DFT results

Q: What does HSE give for SnAlNaSe4 (#82)?
A: The computed least direct gap is 3.19 eV and the computed band gap with spin-orbit coupling is 3.06 eV.

Task: estimate the HSE result for BiTlRb2F6 (#146).
Answer: computed least direct gap 5.48 eV

Task: estimate the HSE result for AlInTe2 (#31).
Answer: computed least direct gap 1.77 eV

Q: What does HSE give for KSnBr3 (P21/m)?
A: The computed least direct gap is 3.46 eV.